Calculated properties

Crystal	Space group	Case	Method	Remark	E_form [eV]
Sc6Te3SeS2	C2/m	V_Te (q = 0) (site 1 of 2), 36-atom cell, from the pure elements	r²SCAN+SOC	doubtful: it includes the strain energy of another functional's geometry	3.50
HgZn5S3Se3	Pmm2	V_Se (q = 0) (site 1 of 3), 24-atom cell, from the pure elements	SevenNet-0+D3(BJ) (machine-learned potential)	-	1.84
Ti3Ta3Si4	C2	V_Ti (q = 0) (site 1 of 2), 30-atom cell, from the pure elements	PET-OMAD-S (machine-learned potential)	-	3.66
Lu5Tl3	P63/mcm	V_Tl (q = 0), 32-atom cell, Tl-rich	DFT (PBEsol)	-	2.17
HfRh6Al5	C2/m	V_Al (q = 0) (site 2 of 3), 36-atom cell, from the pure elements	DFT (PBEsol)	-	2.47
MgCd2Zn2O5	Cm	neutral Cd-on-Zn antisite, 30-atom cell, from the pure elements	DFT (r2SCAN)	-	1.09
Y6RhIn2	P-62m	V_Y (q = 0) (13-fold site), 27-atom cell, from the pure elements	hybrid DFT (HSE06)	doubtful: it includes the strain energy of another functional's geometry	1.98
Sc3Zn2Ga	P-3m1	N_i (q = 0), 36-atom cell, from the pure elements	hybrid DFT (HSE06)	doubtful: it includes the strain energy of another functional's geometry	-1.73
ZnTiNb2O8	P2	neutral O vacancy (site 2 of 4), 24-atom cell, from the pure elements	MACE-MPA-0+D3(BJ) (machine-learned potential)	-	4.69
GdSF	P4/nmm	F_i (q = 0), 24-atom cell, from the pure elements	hybrid DFT (HSE06)	doubtful: it includes the strain energy of another functional's geometry	1.07
SrLa2Ag2Al7	C2/m	V_Ag (q = 0), 36-atom cell, from the pure elements	hybrid DFT (HSE06)	doubtful: it includes the strain energy of another functional's geometry	1.09
AgCu4Sn	F-43m	neutral Cu vacancy, 24-atom cell, from the pure elements	MS-PBEl	doubtful: it includes the strain energy of another functional's geometry	0.91